| formula | system | functional | density of electronic states g(E) within roughly 0.2 eV on either side of the Fermi level [states/eV per atom] | spin polarisation near the Fermi level [%] | maximum atom-resolved spin moment [μ_B] |
|---|---|---|---|---|---|
| β-Co | (001) face, 5.2 Å film | PBEsol | 1.493 | -79.92 | 1.896 |